H-containing amorphous SiOCN (11 at.% H, simulated as Si40O40N18C10H14), reaction Si-N + CH3OH → Si-OCH3 + H-N of one molecule with one Si-N bond, at one 1.75 Å Si–N bond selected for a low-energy product, attacked Si coordinated by 2 O and 2 N, leaving N by 3 Si at 125° and 126° to that bond
functional: PBE0-D3(BJ) on r2SCAN+rVV10 geometries
remark: not checked against measurements; the glass is a bond-switching model
reactant complex energy with respect to the isolated molecule and the empty glass: -0.77 eV